Simulation summary

Within DFT-r2SCAN, monoclinic AlMg3Sr (P2_1/m) is found to have an average Sr Bader charge of 1.23 e, an average Mg Bader charge of 0.69 e and an average Al Bader charge of -3.29 e.
Ca3Al2Ge2 (Immm) was studied in DFT-r2SCAN, where its average Ca Bader charge equals 1.36 e and its average Ge Bader charge equals -2.39 e.
orthorhombic La4Ge2C (Cmce) was studied in DFT-r2SCAN, where its average La Bader charge equals 1.47 e, its average Ge Bader charge equals -1.96 e and its average C Bader charge equals -1.96 e.
orthorhombic SnRb2Te2 (Cmc2_1) was studied in r2SCAN+rVV10, where its average Rb Bader charge equals 0.78 e, its average Sn Bader charge equals 0.44 e and its average Te Bader charge equals -1.00 e.
Within r2SCAN+rVV10, TlCuTeSe3 (Cmcm) is found to have an average Tl Bader charge of 0.55 e, an average Cu Bader charge of 0.40 e, an average Te Bader charge of 0.77 e and an average Se Bader charge of -0.57 e.
Within DFT-r2SCAN, Sr2YAu2 (P4/mbm) is found to have an average Sr Bader charge of 1.30 e, an average Y Bader charge of 0.87 e and an average Au Bader charge of -1.73 e.
Within DFT-r2SCAN, rhombohedral Pt6Pd2NiCa3 (R-3m) is found to have an average Ca Bader charge of 1.43 e, an average Ni Bader charge of 0.13 e, an average Pd Bader charge of -0.22 e and an average Pt Bader charge of -0.66 e.
orthorhombic PdScGe (Pnma) was studied in DFT-r2SCAN, where its average Sc Bader charge equals 1.61 e, its average Pd Bader charge equals -0.96 e and its average Ge Bader charge equals -0.66 e.
Within DFT-r2SCAN, monoclinic PdCr3P4 (Pm) is found to have an average Cr Bader charge of 0.99 e, an average Pd Bader charge of -0.05 e and an average P Bader charge of -0.73 e.
Within DFT-r2SCAN, AlMoB MAB phase (Cmcm) is found to have an average Mo Bader charge of -0.24 e, an average Al Bader charge of 1.19 e and an average B Bader charge of -0.95 e.
orthorhombic IrPdTe3 (Cmc2_1) was studied in DFT-r2SCAN, where its average Pd Bader charge equals -0.14 e, its average Ir Bader charge equals -0.40 e and its average Te Bader charge equals 0.18 e.
Within r2SCAN+rVV10, triclinic Ga2HgRb2Cl6 (P-1) is found to have an average Rb Bader charge of 0.88 e, an average Hg Bader charge of 0.02 e, an average Ga Bader charge of 1.13 e and an average Cl Bader charge of -0.67 e.